Calculated properties

Task: estimate the r²SCAN result for trigonal CsPm(SO4)2 in No. 147 (remark: 4f levels left out).
Answer: E_above_hull 0.0 meV/atom and density 3.51 g/cm³